Calculated properties

When a surface Mo atom (bonded to 10 Mo, and to 2 F and N of the adsorbate; 0.1 Å above the adsorbate-free surface's top heavy atom) beside reacted NF3 (split into N (on Mo) and 3 × F (on Mo)) on adsorbate-free Mo(110) (θ = 0.89 nm⁻²) is calculated with r2SCAN on r2SCAN+rVV10 geometries (remark: other products may be lower), the atoms-in-molecules (AIM) charge on Mo in the ground state is 0.58 e and the Bader charge of Mo with the core hole (hole charge included) is 0.17 e.